monoclinic Mo2Nb2C3 in C2/m, point defect Ti_Nb, 1/8 substitution by r2SCAN+SOC (remark: doubtful: it includes the strain energy of another functional's geometry) → energy of substitution -0.9 eV
monoclinic Ni4Pd3IrSi8 in Cm by vdW-DF-C09 → DOS near E_F (about ±0.4 eV) 0.299 states/eV per atom
GaZnMg4, thin (110)-oriented layer, about 12 Å thick, with silicon in place of the outermost gallium by HSE12 (remark: doubtful) → DOS near E_F (about ±0.2 eV) 0.244 states/eV per atom
tetragonal CuIrRu (110) surface in P4/nmm, 7.6 Å slab by r2SCAN → work function φ 5.0 eV
Ba4Ta2O9 in P63/m, Mn substituting for Ta, 1 in 4 by HSEsol → calculated largest eigenvalue gap in the neighborhood of the Fermi level 1.963 eV, calculated energy separation between the highest filled and lowest empty states 1.671 eV, net magnetic moment of the simulation cell (spin only) 2 Bohr magnetons, highest spin magnetic moment among all atomic sites 1.987 Bohr magnetons
monoclinic Sn2CaK2S4 in C2/m, point defect Ca_i[0], 27-atom cell, μ_i = μ_i(pure element) by mBEEF (remark: doubtful: it includes the strain energy of another functional's geometry) → E_form -1.5 eV
SrYCuS3 in Cmcm, neutral Y vacancy, 36-atom cell, from the pure elements by SOGGA (remark: doubtful: it includes the strain energy of another functional's geometry) → E_form 8.0 eV
orthorhombic SnMgSr (100) surface in Pnma, 8.1 Å slab by HSE06 (remark: doubtful: it includes the strain energy of another functional's geometry) → surface formation energy 1.0 J/m2
tetragonal PtIr3Zr2Si4 in P-4m2, point defect v_Ir[0] (5-fold site), 40-atom supercell by r2SCAN → DOS near E_F (about ±0.4 eV) 0.350 states/eV per atom
monoclinic Sn2KS4 in Cm by PET-MAD-S 1.6 (machine-learned potential) → highest zone-center phonon frequency of the computed cell 383.1 cm-1
FeHfF6 in Fm-3m, In substituting for Hf, 1 in 4 by r2SCAN → unit-cell edge length a 8.054 Å, average distance from the dopant site to its 6 nearest neighbors 2.085 Å, per-atom volume change ΔV/V_0 -0.497 %
orthorhombic Ga5PAs4 (100) surface in Imm2, 7.9 Å slab by HSE06@PBE → calculated energy band gap 1.7 eV; vs expt.: GaP0.2As0.8 (alloy, F-43m): band gap 1.67 eV (polycrystal, 1e+17 carriers per cm³, 300 K, direct, electroreflectance)
rhombohedral CuYF6 in R-3, point defect Zn_Cu, 1/4 substitution by PBEsol (remark: doubtful: the moment doesn't fit the electron count, so bands are partly filled on this k-mesh) → net magnetic moment of the simulation cell (spin only) 6.563 Bohr magnetons, highest spin magnetic moment among all atomic sites 1.111 Bohr magnetons
tetragonal RhTi2 in I4/mmm, point defect Au_Rh, 1/9 substitution by r2SCAN → DOS near E_F (about ±0.4 eV) 0.594 states/eV per atom
monoclinic dibarium silicate (010) surface in P21/m, 8.5 Å slab by HSE06 → surface formation energy 0.6 J/m2
hexagonal CuAuPt2 in P63/mmc, point defect Zn_Cu, x_Zn = 12.5% by WC → DOS near E_F (about ±0.4 eV) 0.613 states/eV per atom
In2Al5As7 in Cm, Sn substituting for Al (site 2 of 5), 1 in 15 by HSE06 → calculated largest eigenvalue gap in the neighborhood of the Fermi level 1.619 eV, calculated energy separation between the highest filled and lowest empty states 0.000 eV
orthorhombic barium silicide, point defect Cs_Ba (11-fold site), x_Cs = 6.25% by r2SCAN → unit-cell edge length a 9.027 Å, b 6.794 Å, cell length c 11.64 Å, average distance from the dopant site to its 11 nearest neighbors 3.671 Å, per-atom volume change ΔV/V_0 0.897 %
L12 Ni3Ge (311) surface in Pm-3m, 4.3 Å slab by PBEsol → work function φ 4.8 eV
tetragonal Ti4Sc4Si3Ge in I4mm by PET-OMAD-S (machine-learned potential) → bulk elastic modulus 94 GPa
Cu2SnCl6 in R3, Pb substituting for Cu (site 2 of 2), 1 in 8 by rVV10 (remark: doubtful: the moment doesn't fit the electron count, so bands are partly filled on this k-mesh) → net magnetic moment of the simulation cell (spin only) 0.748 Bohr magnetons, highest spin magnetic moment among all atomic sites 0.106 Bohr magnetons
kyanite (Al2SiO5) in P-1, point defect Ir_Al (site 1 of 4), 1/8 substitution by LDA (remark: doubtful: it includes the strain energy of another functional's geometry) → energy of substitution 7.8 eV
monoclinic AlGaInB2Sb5 in Cm by LDA (remark: doubtful: it includes the strain energy of another functional's geometry) → enthalpy of mixing ΔH_mix from the Cm end members InGaAl3Sb5 and InGaB3Sb5 39.03 meV per atom
cubic AuW3 in Pm-3n by PET-OMAD-S (machine-learned potential) → V/N 16 A^3/atom
rhombohedral CuAg (11-20) surface in R-3m, 5.5 Å slab by rMS-RPBEl → work function φ 4.0 eV
tetragonal CsBr2 (110) surface in I4/mmm, 13.8 Å slab by PBEsol → electron affinity 3.6 eV
Al3NiSc3Si2, thin (10-10)-oriented layer, ~11 Å thick, indexed on the ordered crystal's axes, outermost Sc replaced by Y by r2SCAN → calculated energy band gap 0.0 eV
monoclinic SrAsO3 in C2/m by r2SCAN (remark: doubtful) → CBM effective mass 0.27 m₀
InGaSeTe in P3m1, neutral O interstitial, 36-atom cell by PBEsol → calculated energy separation between the highest filled and lowest empty states 0.000 eV
trigonal SrBa3Si8 in P-3m1 by PET-MAD-S 1.6 (machine-learned potential) → formation energy -0.4 eV atom⁻¹
tetragonal AlCs2H4F in P4/mmm by LDA → bulk elastic modulus 29 GPa
trigonal lithium hexafluorostannate in P321 by PBEsol → V/N 12 A^3/atom